Computed values

1. Fe2C (space group Pbcm), (010) facet, 4.9 Å film: GAM electronic density of states near the Fermi level (within about 0.2 eV) 0.702 states/eV per atom, spin polarization around the Fermi energy -55.09 %, maximum local spin moment 3.045 Bohr magnetons